DFT results

Q: What does PBE0 give for rhombohedral ordered Na₀.₅Li₀.₅Ta₀.₅Nb₀.₅O₃ in R3, No. 146?
A: The calculated electronic band gap is 5.5 eV.